When N incorporated on the O sublattice (1-fold site) in tetragonal PbTiO<sub>3</sub> (N doping level: 16.7%) is calculated with PBE+U (remark: doubtful: the moment doesn't fit the electron count, so bands are partly filled on this k-mesh), the theoretical maximum gap around the Fermi energy is 1.625 eV and the theoretical energy separation between the highest filled and lowest empty states is 0.000 eV.